First-principles data

crystal; symmetry; theory; result
FrLaS2; P63/mmc; r2SCAN+rVV10; "NN La–S separation 2.92 Å; NN Fr–S separation 3.58 Å"
LaMgSiH; P4/nmm; r2SCAN; "NN La–H separation 2.45 Å; NN Mg–Si separation 2.74 Å"
NaLi3TiS4; P-43m; r2SCAN; "NN Ti–S separation 2.25 Å; NN Li–S separation 2.47 Å; NN Na–S separation 2.86 Å"
C5H7Cl2N5; Pnma; r2SCAN+rVV10; "NN H–N separation 1.02 Å; NN C–H separation 1.08 Å; NN C–N separation 1.31 Å; NN H–Cl separation 1.99 Å"
YRh4GaSn2; R-3m; r2SCAN; "NN Rh–Ga separation 2.41 Å; NN Rh–Sn separation 2.64 Å; NN Y–Rh separation 2.99 Å"
AgHgVO4; C2; r2SCAN; "NN V–O separation 1.68 Å; NN Hg–O separation 2.03 Å; NN Ag–O separation 2.31 Å"
Ti2VCl6; C2/m; r2SCAN+U+rVV10; "NN V–Cl separation 2.50 Å; NN Ti–Cl separation 2.55 Å"
HfMo2Mn9; Cm; r2SCAN; "nearest-neighbour Mn–Mn distance 2.37 Å; NN Mo–Mn separation 2.68 Å; NN Hf–Mn separation 2.81 Å"
TiPt2; Cmcm; r2SCAN; NN Ti–Pt separation 2.65 Å
C16H18Cl2O2Sn; P-1; r2SCAN+rVV10; "NN H–C separation 1.08 Å; NN C–O separation 1.37 Å; nearest-neighbour C–C distance 1.39 Å; NN Sn–C separation 2.15 Å; NN Sn–Cl separation 2.41 Å"
Na2PtCl2F4; C2/m; r2SCAN; "NN Pt–F separation 1.95 Å; NN Pt–Cl separation 2.31 Å; NN Na–F separation 2.32 Å"
YTa2Ru2; I4/mmm; r2SCAN; "nearest-neighbour Ru–Ru distance 2.55 Å; NN Ta–Ru separation 2.57 Å; NN Y–Ru separation 3.32 Å"
Sr2LuUO6; Fm-3m; r2SCAN+U; "NN U–O separation 2.13 Å; NN Lu–O separation 2.16 Å; NN Sr–O separation 3.03 Å"
C7H12Cl3NO4S; P-1; r2SCAN+rVV10; "NN H–O separation 1.02 Å; NN H–N separation 1.03 Å; NN C–H separation 1.09 Å; NN C–O separation 1.22 Å; nearest-neighbour C–C distance 1.52 Å; NN C–Cl separation 1.77 Å"
bismuth tungstate; P42/mnm; r2SCAN; "NN W–O separation 1.92 Å; NN Bi–O separation 2.29 Å"
Sc2Pd5Cu; Pbam; r2SCAN; "NN Pd–Cu separation 2.68 Å; NN Sc–Pd separation 2.73 Å"